Computed values

C11H13Cl2N3OPt (P-1) by r²SCAN+rVV10 → n(N 2p) per atom summed over filled states 3.3, mean energy of the filled nitrogen 2p states measured from the valence band edge -6.18 eV, n(H 1s) per atom summed over filled states 0.6, mean energy of the filled hydrogen 1s states measured from the valence band edge -5.95 eV, n(Pt 5d) per atom summed over filled states 8.4, mean energy of the filled platinum 5d states measured from the valence band edge -1.85 eV
BaGa2Zn2 (I4/mmm, #139) by r2SCAN → n(Ga 4p) per atom summed over filled states 3.1, centre of gravity of the occupied Ga 4p states with respect to the Fermi energy -2.19 eV